DFT results

According to r2SCAN, an O atom (bonded to 1 In and 3 Zn; 2.80 Å from the defect) at an O vacancy holding one H (charge +1; as H on metal; the missing O was bonded to 1 In, 1 Ga and 1 Zn; nearest metals In at 1.7 Å, Ga at 2.1 Å, Zn at 2.2 Å, Zn at 2.8 Å and Ga at 3.0 Å) in InGaZnO4 (amorphous, quench rate = 3 K/ps) (remark: not checked against measurements; a learned potential made the glass; without the cell's charged background, about 0.2 eV higher per unit of positive charge; with the core hole its sign may differ) has an O 1s binding energy shift in the initial-state approximation, relative to the O mean in the pristine film of 0.15 eV and an initial-state contribution to the O 1s binding energy shift, referenced to the same atom with no defect present of -0.08 eV.